Simulation summary

Zr2SSe2Te in Pm, sheet, 1 layer
functional: DFT (LDA)
remark: doubtful
density of states within about 0.2 eV of the Fermi level: 0.139 states/eV per atom

NiIn4 in Ccce, (110) surface, 11.1 Å film
functional: DFT-PBE
density of states within about 0.2 eV of the Fermi level: 0.544 states/eV per atom

V3B4 in Immm
functional: DFT-PBEsol
density of states within about 0.2 eV of the Fermi level: 0.409 states/eV per atom

MoTi3Si2C6 in C2, (100) slab, 9.7 Å slab
functional: r2SCAN+D3(BJ)
density of states within about 0.2 eV of the Fermi level: 0.228 states/eV per atom

ordered Ta0.5Nb0.5B in Amm2, (010) slab, 8.2 Å slab
functional: DFT-PBEsol
density of states within about 0.2 eV of the Fermi level: 0.591 states/eV per atom

Nb2N3 in P-3m1, (10-10) slab, 5.2 Å slab
functional: DFT (r2SCAN)
remark: doubtful
density of states within about 0.2 eV of the Fermi level: 0.132 states/eV per atom

AgAs2 in Pnnm, (001) slab, 11.3 Å slab
functional: DFT-PBEsol
density of states within about 0.2 eV of the Fermi level: 0.334 states/eV per atom

Bi2Sn6AuPd in P2
functional: DFT-PBEsol
remark: doubtful
density of states within about 0.2 eV of the Fermi level: 0.385 states/eV per atom

CuNi, (101) film, slab thickness ca. 8 Å, Miller indices {111} in the underlying cubic lattice, Ru substitution at the outermost Cu positions
functional: RPBE
density of states within about 0.2 eV of the Fermi level: 1.476 states/eV per atom

cobalt metal (Co) in Fm-3m, (110) slab, 9.8 Å slab
functional: DFT-PBEsol
density of states within about 0.2 eV of the Fermi level: 1.119 states/eV per atom
spin polarisation near the Fermi level: -74.65 %
largest spin moment on one atom: 1.820 μB

dinickel boride (Ni2B) in I4/mcm
functional: DFT (LDA)
density of states within about 0.2 eV of the Fermi level: 0.589 states/eV per atom

CuZrSiAs in P4/nmm, (100) slab, 9.1 Å slab
functional: optB88-vdW
density of states within about 0.2 eV of the Fermi level: 0.403 states/eV per atom

Na2LiSn in P63/mmc, (10-10) surface, 13.0 Å film
functional: DFT (LDA)
density of states within about 0.2 eV of the Fermi level: 0.549 states/eV per atom

CoNiGeSi3, (11-20) film, about 8 Å thick, with Ir for the outermost Co
functional: DFT (LDA)
density of states within about 0.2 eV of the Fermi level: 0.375 states/eV per atom

Sr2LiGe3 in Pnnm, (010) slab, 17.6 Å slab
functional: DFT-PBE
density of states within about 0.2 eV of the Fermi level: 0.190 states/eV per atom

AlCuNi in I4mm, (110) slab, 8.2 Å slab
functional: DFT (LDA)
density of states within about 0.2 eV of the Fermi level: 0.468 states/eV per atom

Ni2CoSi6 in Immm, (100) slab, 3.8 Å slab
functional: DFT (LDA)
remark: doubtful
density of states within about 0.2 eV of the Fermi level: 0.325 states/eV per atom

NiFeMn in P3m1
functional: DFT-PBE
density of states within about 0.2 eV of the Fermi level: 1.260 states/eV per atom
mean Fermi velocity: 2.811 10⁵ m/s

WC-type tantalum(III) nitride, (11-20) slab, 10.2 Å slab
functional: WC
density of states within about 0.2 eV of the Fermi level: 0.425 states/eV per atom

BaGe3 in P6_3/mmc
functional: DFT-PBE
remark: doubtful
density of states within about 0.2 eV of the Fermi level: 0.275 states/eV per atom

ZrWSi2 in Pmc2_1, (010) slab, 5.0 Å slab
functional: DFT (r2SCAN)
density of states within about 0.2 eV of the Fermi level: 0.272 states/eV per atom

MoGeC2 in P3m1
functional: DFT-PBE
density of states within about 0.2 eV of the Fermi level: 0.425 states/eV per atom

niobium(IV) selenide (NbSe2) in P6_3/mmc
functional: DFT (r2SCAN)
density of states within about 0.2 eV of the Fermi level: 0.834 states/eV per atom

PtNiSe2 in R3m, sheet, 2 layers
functional: PBE+D3(BJ)
density of states within about 0.2 eV of the Fermi level: 0.576 states/eV per atom